Simulation summary

formula; space group; case; functional; remark; result
calcium indate (CaIn₂O₄); Fd3̄m, cubic; Ca on the In site; r²SCAN with HSE06 band edges; further charges may be stable; "ε(0/-) − Ev 0.94 eV; Ec − ε(0/-) 2.62 eV"
GaMgF₅; C222₁, orthorhombic; Mg self-interstitial; r²SCAN with HSE06 band edges; further charges may be stable; "ε(2+/+) − Ev 5.62 eV; Ec − ε(2+/+) 2.72 eV"